Simulation summary

* FE KNbO₃ (tetragonal, P4mm, (001) orientation) between the Ni-terminated faces of two NiAl(001) electrodes shorted together, 17-cation-layer film, KO termination, CsCl-structured NiAl strained to the film lattice, abrupt monodomain model, polarization pointing from the first layer to the last: r2SCAN+rVV10 (remark: not checked against measurements) LDOS at EF (cation plane 13) 1.9e-05 per eV per cation, LDOS at EF (cation plane 14) 0.0032 per eV per cation, LDOS at EF (cation plane 15) 0.00023 per eV per cation, LDOS at EF (cation plane 16) 0.031 per eV per cation, LDOS at EF (cation plane 17) 0.018 per eV per cation
* tetragonal (P4mm) KNbO₃(001) sandwiched between short-circuited Rh(001) electrodes, 17 cation planes thick, ending in NbO2, fcc Rh strained to fit the film, abrupt single-domain model, planes counted from the interface that the polarization points away from: r2SCAN+rVV10 (remark: not checked against measurements) LDOS at EF (cation plane 13) 0.22 per eV per cation, LDOS at EF (cation plane 14) 0.0041 per eV per cation, LDOS at EF (cation plane 15) 0.33 per eV per cation, LDOS at EF (cation plane 16) 0.0094 per eV per cation, LDOS at EF (cation plane 17) 0.21 per eV per cation
* tetragonal (P4mm) KNbO₃(001) sandwiched between short-circuited Pt(001) electrodes, 17 cation planes thick, ending in NbO2, fcc Pt strained to fit the film, abrupt single-domain model, planes counted from the interface that the polarization points away from: r2SCAN+rVV10 (remark: not checked against measurements) LDOS at EF (cation plane 13) 0.26 per eV per cation, LDOS at EF (cation plane 14) 0.0045 per eV per cation, LDOS at EF (cation plane 15) 0.36 per eV per cation, LDOS at EF (cation plane 16) 0.014 per eV per cation, LDOS at EF (cation plane 17) 0.42 per eV per cation
* tetragonal (P4mm) PbTiO₃(001) sandwiched between short-circuited Pt(001) electrodes, 17 cation planes thick, ending in PbO, at -3% biaxial strain, fcc Pt strained to fit the film, abrupt single-domain model, planes counted from the interface that the polarization points away from: r2SCAN+rVV10 (remark: not checked against measurements) LDOS at EF (cation plane 13) 8.9e-05 per eV per cation, LDOS at EF (cation plane 14) 0.00026 per eV per cation, LDOS at EF (cation plane 15) 0.0021 per eV per cation, LDOS at EF (cation plane 16) 0.0084 per eV per cation, LDOS at EF (cation plane 17) 0.069 per eV per cation
* tetragonal (P4mm) BaTiO₃(001) sandwiched between short-circuited Cr(001) electrodes, 17 cation planes thick, ending in BaO, bcc Cr strained to fit the film, abrupt single-domain model, polarity named as it started, planes counted from the interface that the polarization points away from: r2SCAN+rVV10 (remark: not checked against measurements; the film lost most of its polarization as it relaxed) LDOS at EF (cation plane 13) 0.012 per eV per cation, LDOS at EF (cation plane 14) 0.80 per eV per cation, LDOS at EF (cation plane 15) 0.0075 per eV per cation, LDOS at EF (cation plane 16) 0.41 per eV per cation, LDOS at EF (cation plane 17) 0.050 per eV per cation
* a shorted capacitor of tetragonal (P4mm) PbTiO3 (001) between RuO2-ended SrRuO3(001) electrodes, 17 cation planes thick, ending in PbO, at -1% biaxial strain, cubic perovskite SrRuO3 strained to fit the film, abrupt single-domain model, planes counted from the interface that the polarization points away from: r2SCAN+rVV10 (remark: not checked against measurements) LDOS at EF (cation plane 13) 4.9e-05 per eV per cation, LDOS at EF (cation plane 14) 0.0014 per eV per cation, LDOS at EF (cation plane 15) 0.0027 per eV per cation, LDOS at EF (cation plane 16) 0.034 per eV per cation, LDOS at EF (cation plane 17) 0.12 per eV per cation
* tetragonal (P4mm) BaTiO₃(001) sandwiched between short-circuited Pt(001) electrodes, 21 cation planes thick, ending in BaO, fcc Pt strained to fit the film, abrupt single-domain model, planes counted from the interface that the polarization points away from: r2SCAN+rVV10 (remark: not checked against measurements) LDOS at EF (cation plane 13) 2.6e-09 per eV per cation, LDOS at EF (cation plane 14) 1.8e-06 per eV per cation, LDOS at EF (cation plane 15) 4e-08 per eV per cation, LDOS at EF (cation plane 16) 2.5e-05 per eV per cation, LDOS at EF (cation plane 17) 1.5e-06 per eV per cation, LDOS at EF (cation plane 18) 0.00040 per eV per cation
* FE BaTiO₃ (tetragonal, P4mm, (001) orientation) between the Ni-terminated faces of two NiAl(001) electrodes shorted together, 16 cation planes thick, ending in TiO2 below and BaO above, CsCl-type NiAl strained to fit the film, abrupt single-domain model, polarized toward the top interface, planes counted from the interface that the polarization points away from: r2SCAN+rVV10 (remark: not checked against measurements) LDOS at EF (cation plane 13) 0.00084 per eV per cation, LDOS at EF (cation plane 14) 0.00025 per eV per cation, LDOS at EF (cation plane 15) 0.012 per eV per cation, LDOS at EF (cation plane 16) 0.024 per eV per cation
* (001)-oriented SrIrO₃/P4mm-PbTiO₃/SrIrO₃ heterostructure with SrO-terminated electrodes under short-circuit boundary conditions, 17 cation planes thick, ending in TiO2, cubic perovskite SrIrO3 strained to fit the film, abrupt single-domain model, planes counted from the interface that the polarization points away from: r2SCAN+rVV10 (remark: not checked against measurements) LDOS at EF (cation plane 13) 1.4e-05 per eV per cation, LDOS at EF (cation plane 14) 2.2e-05 per eV per cation, LDOS at EF (cation plane 15) 0.0022 per eV per cation, LDOS at EF (cation plane 16) 0.00071 per eV per cation, LDOS at EF (cation plane 17) 0.011 per eV per cation
* FE KNbO₃ (tetragonal, P4mm, (001) orientation) between the Ir-terminated faces of two IrAl(001) electrodes shorted together, 17-cation-layer film, NbO₂ termination, CsCl-structured IrAl strained to the film lattice, abrupt monodomain model, polarization pointing from the first layer to the last: r2SCAN+rVV10 (remark: not checked against measurements; the electrode is strained by up to 6.1%) LDOS at EF (cation plane 13) 0.27 per eV per cation, LDOS at EF (cation plane 14) 0.0044 per eV per cation, LDOS at EF (cation plane 15) 0.33 per eV per cation, LDOS at EF (cation plane 16) 0.0057 per eV per cation, LDOS at EF (cation plane 17) 0.33 per eV per cation
* tetragonal (P4mm) BaTiO₃(001) sandwiched between short-circuited Pd(001) electrodes, 17 cation planes thick, ending in TiO2, fcc Pd strained to fit the film, abrupt single-domain model, planes counted from the interface that the polarization points away from: r2SCAN+rVV10 (remark: not checked against measurements) LDOS at EF (cation plane 13) 0.066 per eV per cation, LDOS at EF (cation plane 14) 0.0014 per eV per cation, LDOS at EF (cation plane 15) 0.13 per eV per cation, LDOS at EF (cation plane 16) 0.016 per eV per cation, LDOS at EF (cation plane 17) 0.20 per eV per cation
* (001)-oriented SrVO₃/P4mm-PbTiO₃/SrVO₃ heterostructure with SrO-terminated electrodes under short-circuit boundary conditions, 17 cation planes thick, ending in TiO2, cubic perovskite SrVO3 strained to fit the film, abrupt single-domain model, planes counted from the interface that the polarization points away from: r2SCAN+rVV10 (remark: not checked against measurements) LDOS at EF (cation plane 13) 0.33 per eV per cation, LDOS at EF (cation plane 14) 0.0052 per eV per cation, LDOS at EF (cation plane 15) 0.61 per eV per cation, LDOS at EF (cation plane 16) 0.0075 per eV per cation, LDOS at EF (cation plane 17) 0.64 per eV per cation
* a shorted capacitor of tetragonal (P4mm) PbTiO3 (001) between Ni-ended NiAl(001) electrodes, 17 cation planes thick, ending in TiO2, CsCl-type NiAl strained to fit the film, abrupt single-domain model, planes counted from the interface that the polarization points away from: r2SCAN+rVV10 (remark: not checked against measurements) LDOS at EF (cation plane 13) 0.33 per eV per cation, LDOS at EF (cation plane 14) 0.0052 per eV per cation, LDOS at EF (cation plane 15) 0.56 per eV per cation, LDOS at EF (cation plane 16) 0.012 per eV per cation, LDOS at EF (cation plane 17) 0.29 per eV per cation
* tetragonal (P4mm) PbTiO₃(001) sandwiched between short-circuited Al(001) electrodes, 17 cation planes thick, ending in TiO2, fcc Al strained to fit the film, abrupt single-domain model, planes counted from the interface that the polarization points away from: r2SCAN+rVV10 (remark: not checked against measurements) LDOS at EF (cation plane 13) 0.53 per eV per cation, LDOS at EF (cation plane 14) 0.0064 per eV per cation, LDOS at EF (cation plane 15) 0.71 per eV per cation, LDOS at EF (cation plane 16) 0.024 per eV per cation, LDOS at EF (cation plane 17) 0.65 per eV per cation
* a shorted capacitor of tetragonal (P4mm) KNbO3 (001) between Al(001) electrodes, 17 cation planes thick, ending in KO, fcc Al strained to fit the film, abrupt single-domain model, planes counted from the interface that the polarization points away from: r2SCAN+rVV10 (remark: not checked against measurements; an electrode reconstructed) LDOS at EF (cation plane 13) 0.010 per eV per cation, LDOS at EF (cation plane 14) 0.69 per eV per cation, LDOS at EF (cation plane 15) 0.0084 per eV per cation, LDOS at EF (cation plane 16) 0.57 per eV per cation, LDOS at EF (cation plane 17) 0.013 per eV per cation
* (001)-oriented LaNiO₃/P4mm-PbZr₀.₅Ti₀.₅O₃/LaNiO₃ heterostructure with NiO₂-terminated electrodes under short-circuit boundary conditions, 17 cation planes thick, ending in PbO, ordered alloy, cubic perovskite LaNiO3 strained to fit the film, abrupt single-domain model, planes counted from the interface that the polarization points away from: r2SCAN+rVV10 (remark: not checked against measurements; the electrode is strained by up to 5.1%) LDOS at EF (cation plane 13) 1.6e-05 per eV per cation, LDOS at EF (cation plane 14) 0.00096 per eV per cation, LDOS at EF (cation plane 15) 0.00017 per eV per cation, LDOS at EF (cation plane 16) 0.020 per eV per cation, LDOS at EF (cation plane 17) 0.0039 per eV per cation
* (001)-oriented SrIrO₃/P4mm-BaTiO₃/SrIrO₃ heterostructure with IrO₂-terminated electrodes under short-circuit boundary conditions, 17 cation planes thick, ending in BaO, cubic perovskite SrIrO3 strained to fit the film, abrupt single-domain model, planes counted from the interface that the polarization points away from: r2SCAN+rVV10 (remark: not checked against measurements) LDOS at EF (cation plane 13) 7.4e-06 per eV per cation, LDOS at EF (cation plane 14) 0.00057 per eV per cation, LDOS at EF (cation plane 15) 0.00086 per eV per cation, LDOS at EF (cation plane 16) 0.026 per eV per cation, LDOS at EF (cation plane 17) 0.014 per eV per cation
* FE BaTiO₃ (tetragonal, P4mm, (001) orientation) between the Ru-terminated faces of two RuAl(001) electrodes shorted together, 17-cation-layer film, BaO termination, CsCl-structured RuAl strained to the film lattice, abrupt monodomain model, polarization pointing from the first layer to the last: r2SCAN+rVV10 (remark: not checked against measurements; the electrode is strained by up to 5.9%) LDOS at EF (cation plane 13) 0.0016 per eV per cation, LDOS at EF (cation plane 14) 0.16 per eV per cation, LDOS at EF (cation plane 15) 0.0033 per eV per cation, LDOS at EF (cation plane 16) 0.33 per eV per cation, LDOS at EF (cation plane 17) 0.028 per eV per cation
* tetragonal (P4mm) BaTiO₃(001) sandwiched between short-circuited Al(001) electrodes, 16 cation planes thick, ending in TiO2 below and BaO above, fcc Al strained to fit the film, abrupt single-domain model, polarized toward the top interface, polarity named as it started, planes counted from the interface that the polarization points away from: r2SCAN+rVV10 (remark: not checked against measurements; the film lost most of its polarization as it relaxed; an electrode reconstructed) LDOS at EF (cation plane 13) 0.67 per eV per cation, LDOS at EF (cation plane 14) 0.0079 per eV per cation, LDOS at EF (cation plane 15) 0.63 per eV per cation, LDOS at EF (cation plane 16) 0.018 per eV per cation
* tetragonal (P4mm) BaTiO₃(001) sandwiched between short-circuited Fe(001) electrodes, 17 cation planes thick, ending in TiO2, bcc Fe strained to fit the film, abrupt single-domain model, planes counted from the interface that the polarization points away from: r2SCAN+rVV10 (remark: not checked against measurements) LDOS at EF (cation plane 13) 0.098 per eV per cation, LDOS at EF (cation plane 14) 0.0012 per eV per cation, LDOS at EF (cation plane 15) 0.071 per eV per cation, LDOS at EF (cation plane 16) 0.0028 per eV per cation, LDOS at EF (cation plane 17) 0.19 per eV per cation
* (001)-oriented SrMoO₃/P4mm-PbTiO₃/SrMoO₃ heterostructure with MoO₂-terminated electrodes under short-circuit boundary conditions, 17 cation planes thick, ending in PbO, cubic perovskite SrMoO3 strained to fit the film, abrupt single-domain model, planes counted from the interface that the polarization points away from: r2SCAN+rVV10 (remark: not checked against measurements) LDOS at EF (cation plane 13) 0.0074 per eV per cation, LDOS at EF (cation plane 14) 0.77 per eV per cation, LDOS at EF (cation plane 15) 0.016 per eV per cation, LDOS at EF (cation plane 16) 0.96 per eV per cation, LDOS at EF (cation plane 17) 0.038 per eV per cation
* a shorted capacitor of tetragonal (P4mm) BaTiO3 (001) between Rh(001) electrodes, 17 cation planes thick, ending in TiO2, fcc Rh strained to fit the film, abrupt single-domain model, planes counted from the interface that the polarization points away from: r2SCAN+rVV10 (remark: not checked against measurements) LDOS at EF (cation plane 13) 0.13 per eV per cation, LDOS at EF (cation plane 14) 0.0022 per eV per cation, LDOS at EF (cation plane 15) 0.20 per eV per cation, LDOS at EF (cation plane 16) 0.0093 per eV per cation, LDOS at EF (cation plane 17) 0.14 per eV per cation
* (001)-oriented LaNiO₃/P4mm-BaTiO₃/LaNiO₃ heterostructure with NiO₂-terminated electrodes under short-circuit boundary conditions, 17 cation planes thick, ending in BaO, cubic perovskite LaNiO3 strained to fit the film, abrupt single-domain model, planes counted from the interface that the polarization points away from: r2SCAN+rVV10 (remark: not checked against measurements) LDOS at EF (cation plane 13) 2.2e-05 per eV per cation, LDOS at EF (cation plane 14) 0.0031 per eV per cation, LDOS at EF (cation plane 15) 0.00024 per eV per cation, LDOS at EF (cation plane 16) 0.031 per eV per cation, LDOS at EF (cation plane 17) 0.0025 per eV per cation
* a shorted capacitor of tetragonal (P4mm) BaTiO3 (001) between Ag(001) electrodes, 17 cation planes thick, ending in BaO, fcc Ag strained to fit the film, abrupt single-domain model, planes counted from the interface that the polarization points away from: r2SCAN+rVV10 (remark: not checked against measurements) LDOS at EF (cation plane 13) 1.9e-06 per eV per cation, LDOS at EF (cation plane 14) 0.00036 per eV per cation, LDOS at EF (cation plane 15) 8.1e-05 per eV per cation, LDOS at EF (cation plane 16) 0.0068 per eV per cation, LDOS at EF (cation plane 17) 0.011 per eV per cation